Simulation summary

With rev-vdW-DF2, we obtain for the reaction RhCl(CO)2* + H* → Rh(CO)2* + HCl* on the Al/Rh-terminated RhAl(110) surface (remark: this method missed its lab check; only an estimate, as no saddle converged) an activation barrier with respect to the separately adsorbed reactants of 1.69 eV.

Calculations on gaseous SiH2I2 (name: diiodosilane) with B2GP-PLYP-D3(BJ)//ωB97X-D3(BJ) (remark: not checked against measurements) yield an adiabatic ionisation energy to the rearranged cation of 9.22 eV, an adiabatic EA of 1.09 eV and an anion vertical detachment energy of 2.46 eV.

Calculations on nitrogen incorporated in place of oxygen in a low-density amorphous InGaZnO4 network (mass density 4.75 g/cm³) (oxygen position formerly bound to one gallium (1.81 Å) and two indium atoms (2.05, 2.21 Å)) with HISS (remark: a learned potential made the glass; not checked against measurements, and a related check on crystals missed; a single hole may be bound too weakly; one site in one model; may include the glass's own relaxation) yield an effective U of the defect of 1.14 eV.

With GGA-PBEsol, we obtain for wz-ZnO with a cation-site Ca concentration of 25% (unstressed, disorder represented by a single Zn36Ca12O48 quasirandom cell) (remark: the same calculation in r2SCAN+rVV10 missed its lab check) an ε∞ (E ⊥ c) of 4.38 and an optical dielectric constant along the c-axis of 4.43.

With PBEsol + Landauer transport, we obtain for the Ni-doped Σ7 (321)[-111] symmetric tilt grain boundary of bcc W (occupying W lattice sites, 2.66 solutes per nm²) (remark: the same calculation in r2SCAN missed its lab check on pure metals' clean boundaries; the solute changed the boundary's structure; may not be converged) an excess specific resistance relative to the clean boundary of 0.22 fΩ m², an areal resistance of 1.32 fΩ m², a 1 − T̄ (T̄ = mean electron transmission probability) of 54.7 % and a Landauer conductance per unit area of 0.4134 ×10¹⁵ S/m².

Calculations on CHC adsorbed on Ni/Si-terminated NiSi(111) with r2SCAN+rVV10//rev-vdW-DF2 (remark: the same calculation in rev-vdW-DF2 missed its lab check) yield a formation energy relative to CH4(g) and H2(g) of 3.21 eV.

Calculations on YNiC2 (Amm2) (r2SCAN structure, axes a < b < c) with r²SCAN (remark: the lattice has imaginary phonons at 295 K in one or more functionals) yield a ρ₀λ product along a (constant mean free path approximation) of 10.3 ×10⁻¹⁶ Ω m², a ρ₀λ product along b (constant mean free path approximation) of 34.2 ×10⁻¹⁶ Ω m², a resistivity–mean free path product for transport along c, constant-λ approximation of 62.6 ×10⁻¹⁶ Ω m² and a ρ·λ (constant-MFP model, with ρ taken as 3/Tr σ) of 21.0 ×10⁻¹⁶ Ω m².

Calculations on one CO molecule in a-SiN:H ([H] = 20 at.%, cell composition Si44N62H26) (TS structure at one cell's bottleneck, ring: 9 Si and 9 N, center to nearest atom of undisturbed glass: 1.26 Å, shortest contact: O–H 2.07 Å) with r2SCAN+rVV10 (remark: the glass is a bond-switching model; for the intact gas, which may also react with the glass) yield a highest harmonic frequency of the guest (host atoms fixed) of 1980 cm⁻¹, a harmonic vibrational frequency of the guest's 2nd highest mode with the glass atoms frozen of 430 cm⁻¹, a harmonic vibrational frequency of the guest's 3rd highest mode with the glass atoms frozen of 340 cm⁻¹, a 4th highest harmonic eigenfrequency of the guest with the glass immobilised of 240 cm⁻¹ and a 5th highest harmonic eigenfrequency of the guest with the glass immobilised of 220 cm⁻¹.